Computed values

We ran PBE+D3(BJ) on Ga3TeSe2 in No. 8 (-3.6% biaxial strain in the (001) plane, other dimensions held) and found that its calculated smallest direct gap is 0.646 eV.
When Pb4S2SeTe in No. 10 (-1% biaxial strain in the (001) plane) is calculated with LDA (remark: doubtful: the gap is so narrow that the bands may be crossed or inverted), the calculated smallest direct gap is 0.161 eV.
When Al2AsP in P-4m2 is calculated with PBE, the minimum optical phonon frequency ω_min at the Γ point (imaginary modes negative) is 120.7 cm^-1, the ε∞ (isotropic average) is 8.799 and the directionally averaged long-wavelength refractive index is 2.966.
When sulvanite-type Cu3TaSe4 is calculated with PBEsol, the hole effective mass (harmonic mean over directions) is 0.583 m0.
We ran PBE on TiSiC2 in No. 156 and found that its ρ is 3.504 g cm⁻³, its average nearest-neighbour interatomic distance is 1.936 Å, its lattice constant a is 3.205 Å, its cell length c is 15.98 Å and its mean bond length between the Ti site and its 4 nearest neighbours is 2.024 Å.
We ran PBEsol on Zr2N in No. 136 (-4.5% biaxial strain in the (001) plane) and found that its density of states within about 0.2 eV of the Fermi energy is 0.583 states/eV per atom, its strain energy is 83.01 meV/atom and its mean in-plane stress σ∥ (positive = tensile) is -19.24 GPa.
We ran PBE+D3(BJ) on 1T-SnS2 and found that its V/N is 22.5 Å³ per atom.
We ran PBEsol on Ga3NO3 in No. 176 (+1% biaxial strain in the (0001) plane) and found that its strain energy is 2.058 meV/atom and its mean in-plane stress σ∥ (positive = tensile) is 2.717 GPa.